compound & symmetry & theory & remark & volume [Å³/atom] \\
\hline
Co$_{2}$NiAgAl$_{4}$ & Pmm2, no. 25 & HISS & doubtful & 13.0 \\